Formula; Symmetry; Functional; Remark; Surface energy [J/m2]
(110)-oriented LiNb2O5 surface; P1, triclinic; r²SCAN; may be polar; 0.9
(010)-oriented lanthanum oxyorthosilicate surface; P21/c, monoclinic; r²SCAN; -; 0.9
(21-30)-oriented HfZnGa surface; P-6m2, hexagonal; r²SCAN; -; 1.7
(11-26)-oriented MgZr3Co8 surface; R3m, rhombohedral; r²SCAN; -; 2.2